Simulation summary

compound  space group  functional  result
Pd7Ge2Te  No. 139  DFT-r2SCAN  energy of formation -0.4 eV per atom
SrY5Zn6  No. 65  DFT-r2SCAN  colour CIELAB (L*) 76; colour CIELAB (a*) 1; colour CIELAB (b*) 0.00; colour CIELAB (C*) 1